Task: estimate the rev-vdW-DF2 result for SiH2SiH2 adsorbed on Si-terminated tetragonal WSi2(112) (remark: this method missed its lab check; some starts fell apart, so it may be short-lived).
Answer: formation energy (against SiH4(g) and H2(g)) -1.18 eV

Task: estimate the r²SCAN molecular dynamics result for one impact of a neutral 25 eV H atom on single-layer MoS<sub>2</sub> (incident along the normal, aimed at a point 0.1 Å from the highest Mo atom, on a line that passes 1.77 Å from S at the top and 1.80 Å from S at the top, slab at 0 K, depths below the host's highest atom, negative above it) (remark: one trajectory, not a mean).
Answer: kinetic energy of the slab (at 5.2 fs) 0.30 eV, kinetic energy of the slab (at 6.3 fs) 0.99 eV, kinetic energy of the slab (at 7.3 fs) 1.03 eV, kinetic energy of the slab (at 8.2 fs) 1.03 eV, kinetic energy of the slab (at 10 fs) 0.99 eV and kinetic energy of the slab (at 11 fs) 0.96 eV

Task: estimate the HSE06 + one-dimensional multiphonon theory result for Sn on Hf's site next to a vacancy of O in monoclinic HfO2 [P21/c] (on the O site with 3 Hf neighbours at a mean 2.08 Å, net spin 0 μB at charge +2 and 1 μB at charge +1, in a metastable form at charge +2) (remark: one charge is never the lowest (negative U); from an extrapolated curve; other routes probably dominate; depends on where the coupling is taken; such values missed their lab check badly, and real capture can be far faster).
Answer: direct multiphonon capture cross-section at 300 K (electron capture at charge +2) 5e-18 cm², direct multiphonon capture cross-section at 150 K (electron capture at charge +2) 2.1e-18 cm², direct multiphonon capture cross-section at 450 K (electron capture at charge +2) 1.2e-17 cm², direct multiphonon capture coefficient at 300 K (electron capture at charge +2) 4.6e-11 cm³/s and activation energy of the capture cross-section near 300 K (electron capture at charge +2) 0.05 eV

Q: What does DFT-r2SCAN give for Sn<sub>5</sub>Rh<sub>6</sub>B<sub>2</sub> [P-62m] (r2SCAN structure)?
A: The product ρλ of resistivity and mean free path (constant mean free path, along a) is 24.7 ×10⁻¹⁶ Ω m², the product ρλ of resistivity and mean free path (constant mean free path, along c) is 21.2 ×10⁻¹⁶ Ω m² and the product ρλ of resistivity and mean free path (constant mean free path, from the conductivity's mean over directions) is 23.4 ×10⁻¹⁶ Ω m².

Q: What does PBEsol + Landauer transport give for the CsCl-type RhAl(110) / C11b WSi2(110) junction (listed from the bottom up, matched at 11:8 surface cells, strained by up to 2.1%, each crystal's close-packed rows turned from the last one's by 13°) (remark: the same calculation in r2SCAN missed its lab check on sharp joins of pure metals; an idealized interface; sensitive to the cell, as the crystal has few channels)?
A: The specific resistance is 14.8 fΩ m², the mean electron reflection probability (incident from the lower RhAl) is 88.1 %, the mean electron reflection probability (incident from the upper WSi2) is 62.1 % and the Landauer conductance per area is 0.05073 ×10¹⁵ S/m².

Task: estimate the r²SCAN+rVV10 result for the reaction N2H4 → NH2* + NH2* (dissociative adsorption) on bare Mo(110) (1.12 nm² cell) (remark: this method missed its lab check on barriers).
Answer: activation barrier (from the adsorbed state) 0.40 eV, transition-state energy (relative to the separated reactants) -1.49 eV and reverse barrier 3.12 eV

Task: estimate the PBE0-D3(BJ)//ωB97X-D3(BJ) result for the gas-phase dissociative ionization e⁻ + ZnH(SMe) → ZnH + SMe⁺ + 2 e⁻ (remark: not checked against measurements).
Answer: thermochemical threshold energy at 0 K 12.38 eV

Q: What does DFT-r2SCAN give for PbZnCa [P6<sub>3</sub>/mmc] (r2SCAN structure)?
A: The product ρλ of resistivity and mean free path (constant mean free path, along a) is 83.5 ×10⁻¹⁶ Ω m², the product ρλ of resistivity and mean free path (constant mean free path, along c) is 352 ×10⁻¹⁶ Ω m² and the product ρλ of resistivity and mean free path (constant mean free path, from the conductivity's mean over directions) is 112 ×10⁻¹⁶ Ω m².

Task: estimate the PBE0-D3(BJ) result for the gas-phase reaction SiH4 + HF → SiH3F + H2.
Answer: reaction enthalpy at 298 K -100.1 kJ/mol and reaction entropy at 298 K and 1 bar -9 J/(mol K)

Task: estimate the transition-state theory on r²SCAN+rVV10 result for tetrakis(dimethylamido)hafnium adsorbed on a full inhibitor layer of acetylacetone (enol) (bound by Hacac + OH* → C5H7O2* + H2O; 3.6 per nm²), less one molecule per cell, on a-Al<sub>2</sub>O<sub>3</sub> (7.2 OH/nm²) (1.11 nm² cell) (remark: not checked against measurements; one patch of a glass that a learned potential made; the slab has a lower form; with estimated vibrations).
Answer: Arrhenius activation energy of molecular desorption (250 °C) 0.69 eV, log10 of the prefactor of molecular desorption in s⁻¹ (250 °C) 19.1, log10 of the rate constant of molecular desorption in s⁻¹ (150 °C) 10.9 and log10 of the rate constant of molecular desorption in s⁻¹ (250 °C) 12.4

Q: What does r²SCAN-D4/SMD//B3LYP-D4 give for the aqueous cleavage of the B-O bond of B(OH)2-OSi(OH)3 (a cluster model of borosilicate glass) by water (helped by ethylenediamine) (3 further explicit waters, etchant at 1 mol/L, associative path) (remark: this method missed its lab check)?
A: The Gibbs energy of the reactant complex relative to the separated reactants (25 °C) is -14.9 kJ/mol, the Gibbs energy of the first transition state relative to the separated reactants (B-O forms, 25 °C) is 22.0 kJ/mol, the Gibbs energy of the first intermediate relative to the separated reactants (adduct, 25 °C) is 16.7 kJ/mol, the Gibbs energy of the second intermediate relative to the separated reactants (adduct, 25 °C) is -22.8 kJ/mol, the Gibbs energy of the third transition state relative to the separated reactants (B-O breaks, 25 °C) is 19.1 kJ/mol and the Gibbs energy of the product complex relative to the separated reactants (25 °C) is -18.9 kJ/mol.

Task: estimate the dielectric-dependent range-separated hybrid r²SCAN result for H_ad on free-standing ML 2H-WS<sub>2</sub> (remark: the same atoms are lower as another defect; such values missed their lab check).
Answer: transition level above valence band (+1/0) 1.52 eV, transition level below conduction band (+1/0) 1.41 eV and transition level relative to the vacuum level (+1/0) -4.91 eV